At the r²SCAN level, Ni₃CdZn₂Al₁₂ intermetallic in No. 141 shows a net magnetization of 0.00 Bohr magnetons per atom.
According to r²SCANh, Pb₄La₄Ti₇O₂₄ (lead lanthanum titanium oxide) in No. 64 has a computed minimum direct band gap of 3.14 eV, a computed band gap including spin-orbit coupling of 2.58 eV, a mass density of 6.90 g/cm3 and an energy relative to competing phases of 25 meV atom⁻¹.
According to r²SCAN, a (210)-oriented In1 O6 Sb1 Sn1 surface in No. 102 (remark: may be polar) has an E_surf of 1.54 J m⁻².
At the r²SCAN+rVV10 level, Cl2 S3 Sn2 Te1 in No. 1 shows a net magnetization of 0.00 Bohr magnetons per atom.
According to r²SCAN, TiNbB₄ (titanium niobium boride) in No. 191 has a ΔEf of -0.96 eV/atom.
According to Boltzmann equation in PET-MAD, on a structure that the potential relaxed and DFT didn't, Ba2Bi2O7 in Imma (temperature: 300) has a coherence fraction κC/κL at 300 K (MLIP, BTE) of 12.97 %, a four-phonon scattering fraction for heat-carrying phonons at 300 K (BTE, MLIP) of 6.6 %, a phonon mean free path at which the normalized cumulative κL reaches 0.5 (BTE with an MLFF, T = 300 K) of 40.6 nm, an aa component of the lattice thermal conductivity tensor at 300 K (phonon Boltzmann equation, ML interatomic potential) of 3.53 W/m·K, a κ_lat along the b axis at 300 K from the phonon Boltzmann equation with a machine-learned potential of 3.48 W/m·K and a c-axis phonon thermal conductivity κph at T = 300 K (Boltzmann transport equation, MLFF) of 2.58 W/m·K.
At the r²SCAN level, NdZn₂Ge₂ (neodymium zinc germanide) in No. 139 shows an atomic volume of 19.2 Å^3/atom.
According to r²SCAN, the (10-10) surface of TaNbN2 in P-6m2 has an E_surf of 2.74 J m⁻².
According to r²SCAN+rVV10, LiBaN (lithium barium nitride) in No. 62 has a ΔEf of -0.56 eV/atom.
According to r²SCAN+rVV10, a (102)-oriented surface of HgBeSe₂ (mercury beryllium selenide) in No. 122 has an E_surf of 0.46 J m⁻².
According to r²SCAN, Ni₃AlTe₂ (nickel aluminum telluride) in No. 194 has a r2SCAN resistivity of a square wire of width 8 nm at 300 K of 25.6 μΩ cm.
At the r²SCAN level, Ag1 Na2 P1 S4 in No. 4 shows a computed minimum direct band gap of 2.80 eV.